Cr8Al3C (No. 89) was studied in LDA, where its density of electronic states g(E) within roughly 0.4 eV on either side of the Fermi level equals 0.971 states/eV per atom.
Within MACE-MPA-0 (machine-learned potential), ordered Ba0.5Ca0.5ZnGe (No. 164) is found to have a single-crystal elastic constant C44 of 31.19 GPa, a Poisson's ratio (Voigt–Reuss–Hill average) of 0.260, a longitudinal sound speed in the polycrystalline material of 3.697 km/s, a transverse sound velocity vt of the polycrystalline aggregate of 2.107 km/s and an elastic Debye temperature θD of 239.8 K.
Within mBJ, VInBiF6 (No. 143) is found to have a maximum site-projected spin moment of 2.765 μ_B.
Within GGA-PBEsol, Sr6Te2S3Se (No. 5) is found to have a ΔEf of -1.99 eV per atom.
ZnMn3Te4 (R3m) was studied in optPBE-vdW (remark: not the ground state), where its maximum site-projected spin moment equals 4.319 μ_B.
Within r²SCAN, ordered Ba0.5Sr0.5AgP (No. 164) (remark: without LO-TO splitting) is found to have a top zone-centre optical mode of 229 1/cm.
BiSbAlS4Br (Cm) was studied in r²SCAN+D3(BJ), where its V/N equals 23.4 A^3/atom.
Rb2Pd3Se4 (No. 69) was studied in rev-vdW-DF2, where its electron effective mass m* equals 0.64 m_e.